{"formula": "MoNF(a) + H(a) → MoN(a) + HF(a) step on a β-Mo2N(001) slab with both Mo and N in the terminating layer", "xc": "optB88-vdW//rev-vdW-DF2", "remark": "the same calculation in rev-vdW-DF2 missed its lab check; the saddle is only one stage's, and another may be higher; DFT didn't follow the whole path", "Ea relative to separately adsorbed reactants [eV]": 2.15}
{"formula": "MoF6* + Si* → MoF5* + SiF* on Mo(110) predosed to 10.7 Si per nm²", "case": "periodic surface cell of 1.12 square nanometres", "xc": "optB88-vdW//rev-vdW-DF2", "remark": "the same calculation in rev-vdW-DF2 missed its lab check on clean surfaces' barriers; the surface itself rearranges; an adsorbed state may be short-lived; only an estimate, as no saddle converged; further bonds break past the saddle", "Ea relative to separately adsorbed reactants [eV]": 0.54}
{"formula": "surface reaction AlH(CH3)2F* + TiF3* ⟶ Ti(CH3)F3* + AlH(CH3)F* on the Al-terminated Al3Ti(110) slab", "xc": "r2SCAN+rVV10//rev-vdW-DF2", "remark": "the same calculation in rev-vdW-DF2 missed its lab check; may include the slab's own magnetism", "Ea relative to separately adsorbed reactants [eV]": 0.32}
{"formula": "surface step Al(CH3)3Cl* + Ir(CO)3* → Ir(CH3)(CO)3* + Al(CH3)2Cl* on the Al/Ir-terminated (110) face of IrAl", "xc": "RPBE//rev-vdW-DF2", "remark": "only an estimate, as no saddle converged", "Ea relative to separately adsorbed reactants [eV]": 1.46}
{"formula": "the reaction RuHOF3* + H* → RuOF3* + H2* on Ru(0001)", "xc": "RPBE//rev-vdW-DF2", "remark": "further bonds break past the saddle", "Ea relative to separately adsorbed reactants [eV]": 0.87}
{"formula": "reaction MoO(OH)Br2* + H* → MoOBr2* + H2O* on Si-terminated tetragonal MoSi2(112)", "xc": "rev-vdW-DF2", "remark": "this method missed its lab check; the surface itself rearranges; only an estimate, as no saddle converged; further bonds break past the saddle", "Ea relative to separately adsorbed reactants [eV]": 0.95}
{"formula": "Al(C2H5)3F(ads) + TiF3(ads) → Al(C2H5)2F(ads) + Ti(C2H5)F3(ads) on Al-terminated γ-TiAl(110)", "xc": "r2SCAN+rVV10//rev-vdW-DF2", "remark": "the same calculation in rev-vdW-DF2 missed its lab check; the energy of spin polarization is rev-vdW-DF2's; a lower minimum lies just before the saddle; the slab's lower magnetic state isn't used", "Ea relative to separately adsorbed reactants [eV]": 0.54}
{"formula": "reaction CHCHCHCHCCHC* + O* → CCHCHCHCCHC* + OH* on the Ir(111) surface", "xc": "r2SCAN+rVV10//rev-vdW-DF2", "remark": "the same calculation in rev-vdW-DF2 missed its lab check", "Ea relative to separately adsorbed reactants [eV]": 1.74}
{"formula": "the reaction ScCp2Cl* + AlCl2* → ScCp2* + AlCl3* on Al/Sc-terminated Al3Sc(111)", "xc": "rev-vdW-DF2", "remark": "this method missed its lab check", "Ea relative to separately adsorbed reactants [eV]": 0.40}
{"formula": "reaction between adsorbed Al(N(CH3)2)2 and adsorbed TaCl5 yielding Al(N(CH3)2)2Cl and TaCl4 adsorbates on aluminum-terminated Al3Ta(110)", "xc": "optB88-vdW//rev-vdW-DF2", "remark": "the same calculation in rev-vdW-DF2 missed its lab check; a lower minimum lies just before the saddle; the top lies below the separated reactants or products", "Ea relative to separately adsorbed reactants [eV]": -0.04}
{"formula": "reaction TiCpCl3* + H* → TiCl3* + CpH* on N/Ti-terminated TiN(100)", "xc": "r2SCAN+rVV10//rev-vdW-DF2", "remark": "the same calculation in rev-vdW-DF2 missed its lab check; the saddle is only one stage's, and another may be higher; a lower minimum lies just before the saddle; DFT didn't follow the whole path", "Ea relative to separately adsorbed reactants [eV]": 0.44}
{"formula": "the reaction CH2CCHCH* + O* → CHCHCCH* + OH* on Rh(111)", "xc": "RPBE//rev-vdW-DF2", "Ea relative to separately adsorbed reactants [eV]": 1.52}
{"formula": "surface reaction Si2H6(ads) + Cl(ads) → SiH3SiH2(ads) + HCl(ads) on Si-terminated PtSi(011) (lattice parameters b < a < c)", "xc": "RPBE//rev-vdW-DF2", "remark": "only an estimate, as no saddle converged", "Ea relative to separately adsorbed reactants [eV]": 0.91}
{"formula": "reaction Ni(CH2CHCH2)(Cp)* + O* → Ni(CH2CHCH)(Cp)* + OH* on Ni(111)", "xc": "RPBE//rev-vdW-DF2", "Ea relative to separately adsorbed reactants [eV]": 0.94}
{"formula": "reaction TiI4* + SiI3* → TiI3* + SiI4* on Si-terminated C49-TiSi2(021) (axes a < c < b)", "xc": "rev-vdW-DF2", "remark": "this method missed its lab check; the surface itself rearranges; an adsorbate has partly split; close to its periodic image, so may depend on the cell's size; further bonds break past the saddle; the top lies below the separated reactants or products", "Ea relative to separately adsorbed reactants [eV]": 0.51}
{"formula": "adsorbed HCl + adsorbed O → adsorbed OH + adsorbed Cl over Cu(111)", "xc": "r2SCAN+rVV10//rev-vdW-DF2", "remark": "the same calculation in rev-vdW-DF2 missed its lab check; the top lies below the separated reactants or products", "Ea relative to separately adsorbed reactants [eV]": -0.05}